Simulation summary

individual Ge atom on the (100) surface of Cu
functional: PBEsol
remark: the same calculation in r2SCAN+rVV10 missed its lab check on barriers
minimum activation energy for surface diffusion by hopping: 0.727 eV
activation energy for adatom exchange with a surface atom: 0.764 eV

single Co adatom on Ta(110) with 0.25 ML Zr substituted into the top layer
functional: r2SCAN+rVV10
remark: not checked against measurements; functionals disagree on its spin; the slab's magnetism may be an artefact; the added element's arrangement is assumed
minimum activation energy for surface diffusion by hopping: 1.014 eV

adsorbed Zn monomer on ML 1T-SnS2
functional: rev-vdW-DF2
remark: the same calculation in r2SCAN+rVV10 missed its lab check on barriers
minimum activation energy for surface diffusion by hopping: 0.838 eV

single Mn atom adsorbed on clean TiC(100)
functional: rev-vdW-DF2
remark: the same calculation in r2SCAN+rVV10 missed its lab check on barriers; functionals disagree on its spin
minimum activation energy for surface diffusion by hopping: 0.194 eV

a single C adatom on bare InP(110)
functional: PBEsol
remark: the same calculation in r2SCAN+rVV10 missed its lab check on barriers; the adatom is metastable, as it's lower once it enters or rearranges the surface; it may sink or react before it hops
minimum activation energy for surface diffusion by hopping: 1.368 eV

one Ta atom adsorbed on the Ir(111) slab with an applied equibiaxial tensile strain of 3%
functional: PBEsol
remark: not checked against measurements
minimum activation energy for surface diffusion by hopping: 0.596 eV

one Ta atom adsorbed on the W(110) slab with an applied equibiaxial tensile strain of 1.5%
functional: RPBE
remark: not checked against measurements
minimum activation energy for surface diffusion by hopping: 0.742 eV

individual Ge atom on the (110) surface of Al
functional: r2SCAN+rVV10
remark: this method missed its lab check on barriers; the search for paths was incomplete; a saddle lies slightly off the traced path
minimum activation energy for surface diffusion by hopping: 0.745 eV
adatom migration barrier for hopping in the second most favourable direction: 0.914 eV
activation energy for adatom exchange with a surface atom: 0.938 eV

a single Mn adatom on Rh(110)
functional: RPBE
remark: the same calculation in r2SCAN+rVV10 missed its lab check on barriers
minimum activation energy for surface diffusion by hopping: 0.311 eV
adatom migration barrier for hopping in the second most favourable direction: 1.134 eV
activation energy for adatom exchange with a surface atom: 0.680 eV

single Cu adatom on S-covered Pt(111) (θ_S = 0.25 ML)
functional: PBEsol
remark: not checked against measurements; the added element's arrangement is assumed
minimum activation energy for surface diffusion by hopping: 0.326 eV

Al monomer on monolayer WS2
functional: r2SCAN+rVV10
remark: this method missed its lab check on barriers
minimum activation energy for surface diffusion by hopping: 0.163 eV

single Zn atom adsorbed on clean TaC(100)
functional: RPBE
remark: the same calculation in r2SCAN+rVV10 missed its lab check on barriers
minimum activation energy for surface diffusion by hopping: 0.075 eV

Co self-adatom on Co(0001) with 25 at.% Sb in the outermost layer
functional: RPBE
remark: not checked against measurements; the adatom is metastable, as it's lower once it enters or rearranges the surface; the added element's arrangement is assumed
minimum activation energy for surface diffusion by hopping: 0.454 eV
activation energy for adatom exchange with a surface atom: 0.639 eV

one Al atom adsorbed on the Ti(0001) slab with an applied equibiaxial tensile strain of 3%
functional: RPBE
remark: not checked against measurements
minimum activation energy for surface diffusion by hopping: 0.112 eV

atomic Na on single-layer graphene (isolated adatom)
functional: PBEsol
remark: the same calculation in r2SCAN+rVV10 missed its lab check on barriers
minimum activation energy for surface diffusion by hopping: 0.102 eV

individual Ge atom on the (0001) surface of Zn
functional: PBEsol
remark: the same calculation in r2SCAN+rVV10 missed its lab check on barriers
minimum activation energy for surface diffusion by hopping: 0.109 eV

Pb/Ru(0001) (single adatom, 1 ML H in fcc hollows)
functional: RPBE
remark: the same calculation in r2SCAN+rVV10 missed its lab check on barriers
minimum activation energy for surface diffusion by hopping: 0.048 eV

isolated Mn(ads) on biaxially strained Ag(111) (ε = −3%, compressive)
functional: RPBE
remark: not checked against measurements
minimum activation energy for surface diffusion by hopping: 0.031 eV

Zn/Ge(100)-p(2×2) (single adatom, clean surface with buckled dimers)
functional: r2SCAN+rVV10
remark: this method missed its lab check on barriers; a lower route may have been missed
minimum activation energy for surface diffusion by hopping: 0.497 eV
adatom migration barrier for hopping in the second most favourable direction: 0.801 eV

single Ta atom adsorbed on clean NiAl(110)
functional: r2SCAN+rVV10
remark: this method missed its lab check on barriers
minimum activation energy for surface diffusion by hopping: 0.935 eV
adatom migration barrier for hopping in the second most favourable direction: 1.056 eV

a single Na adatom on monolayer WSe2
functional: rev-vdW-DF2
remark: the same calculation in r2SCAN+rVV10 missed its lab check on barriers
minimum activation energy for surface diffusion by hopping: 0.047 eV

adsorbed Si monomer on ML 1T-HfSe2
functional: r2SCAN+rVV10
remark: this method missed its lab check on barriers; may depend on the cell and k-mesh
minimum activation energy for surface diffusion by hopping: 0.573 eV

individual Zr atom on the (111) surface of Pd
functional: r2SCAN+rVV10
remark: this method missed its lab check on barriers; the program warned about an electronic state; the slab's magnetism may be an artefact
minimum activation energy for surface diffusion by hopping: 0.120 eV

single Cu adatom on bare C54-TiSi2(001)
functional: rev-vdW-DF2
remark: the same calculation in r2SCAN+rVV10 missed its lab check on barriers; the adatom is only metastable, as it can enter the surface; the adatom is metastable, as it's lower once it enters or rearranges the surface; it may sink or react before it hops; the thin slab distorts; the surface is metastable, as it has a lower form
minimum activation energy for surface diffusion by hopping: 0.741 eV
adatom migration barrier for hopping in the second most favourable direction: 0.915 eV

one Ru atom adsorbed on the Au(111) slab with an applied equibiaxial tensile strain of 1.5%
functional: r2SCAN+rVV10
remark: not checked against measurements
minimum activation energy for surface diffusion by hopping: 0.106 eV
activation energy for adatom exchange with a surface atom: 0.713 eV

individual In atom on the (100) surface of Fe
functional: RPBE
remark: the same calculation in r2SCAN+rVV10 missed its lab check on barriers
minimum activation energy for surface diffusion by hopping: 0.318 eV
activation energy for adatom exchange with a surface atom: 0.627 eV

one adsorbed nickel atom on a dimerized Si(100)-(2×1) surface whose dimer atoms each carry a single hydrogen atom
functional: PBEsol
remark: the same calculation in r2SCAN+rVV10 missed its lab check on barriers; the adatom is metastable, as it's lower once it enters or rearranges the surface; it may sink or react before it hops; it lies within the top layers, so is no ordinary adatom; the saddle lies beneath the surface
minimum activation energy for surface diffusion by hopping: 0.795 eV

a single Hf adatom on Mo(211)
functional: r2SCAN+rVV10
remark: this method missed its lab check on barriers; the slab's magnetism may be an artefact
minimum activation energy for surface diffusion by hopping: 0.431 eV
adatom migration barrier for hopping in the second most favourable direction: 2.652 eV

lone Ge adatom on otherwise adsorbate-free α-Al2O3(0001)
functional: rev-vdW-DF2
remark: the same calculation in r2SCAN+rVV10 missed its lab check on barriers
minimum activation energy for surface diffusion by hopping: 0.361 eV

adsorbed Ge monomer on ML 1T-PtSe2
functional: r2SCAN+rVV10
remark: this method missed its lab check on barriers; the program warned about an electronic state
minimum activation energy for surface diffusion by hopping: 0.699 eV

lone C ad-atom on V(110)
functional: RPBE
remark: the same calculation in r2SCAN+rVV10 missed its lab check on barriers; it may sink or react before it hops; the program warned about an electronic state; the slab's magnetism may be an artefact
minimum activation energy for surface diffusion by hopping: 1.062 eV

single Al adatom on fully H-passivated 4H-SiC(0001), one H on every outermost Si atom
functional: r2SCAN+rVV10
remark: this method missed its lab check on barriers; may depend on the cell and k-mesh
minimum activation energy for surface diffusion by hopping: 0.023 eV